Computed values

| formula | case | theory | remark | G(INT2, adduct) − G(separated reactants) at 25 °C [kJ mol⁻¹] |
|---|---|---|---|---|
| aqueous-phase scission of the silicon–oxygen bond in SiF₃-OSiH₃ (a molecular model for SiO₂) by HF | 1 additional explicit water molecule(s), etchant 1 mol/L, associative pathway | PBE0-D3(BJ)/SMD//B3LYP-D4 | this method missed its lab check; a structure keeps a stray imaginary mode | 24.9 |